Computed values

DD-r2SCAN gives N on O's site next to a vacancy of O in monoclinic HfO2 (P21/c) (on the O site with 3 Hf neighbours at a mean 2.08 Å and the O site with 3 Hf neighbours at a mean 2.08 Å, net spin 0 μB at charge +3 and 1 μB at charge +2, in a metastable form at charge +2) (remark: one charge is never the lowest (negative U); such values missed their lab check) an emission width at 0 K (electron capture at charge +3) of 0.50 eV. HSE06 gives a pair made of substitutional As and substitutional Pt (AsSi–PtSi) in Si (spin-polarized, total moment 1 μB at charge state 0 and 2 μB at charge state -1) (remark: the spin is unsure; such values missed their lab check) an emission width at 0 K (hole capture at charge -1) of 0.12 eV. r2SCAN predicts that a pair made of substitutional Be and substitutional O (BeC–OC) in diamond (C) (spin-polarized, total moment 1 μB at charge state +1 and 0 μB at charge state 0) (remark: such values missed their lab check) has an emission width at 0 K (electron capture at charge +1) of 0.41 eV. HISS predicts that W on Hf's site next to interstitial H in HfZrO4 (Pc) (net spin 1 μB at charge -2 and 0 μB at charge -3, in a metastable form at charge -3) (remark: the host also self-traps holes; such values missed their lab check) has an emission width at 0 K (hole capture at charge -3) of 0.48 eV. HISS gives a vacancy of Ge in rutile GeO2 (P42/mnm) (net spin 1 μB at charge -3 and 0 μB at charge -4) (remark: such values missed their lab check) an emission width at 0 K (hole capture at charge -4) of 0.62 eV. DD-r2SCAN gives an Ag-on-Zr substitution (AgZr) in m-ZrO2 (spin-polarized, total moment 0 μB at charge state -1 and 1 μB at charge state -2) (remark: the host also self-traps holes; such values missed their lab check) an emission width at 0 K (hole capture at charge -2) of 0.50 eV. DD-r2SCAN gives a missing Zr atom (VZr) in zircon-type ZrSiO4 (spin-polarized, total moment 2 μB at charge state +2 and 1 μB at charge state +1) (remark: such values missed their lab check) an emission width at 0 K (electron capture at charge +2) of 0.58 eV. HISS gives Co on Al's site in alpha-Al2O3 (R-3c) (net spin 1 μB at charge +1 and 0 μB at charge 0) (remark: such values missed their lab check) an emission width at 0 K (electron capture at charge +1) of 0.72 eV.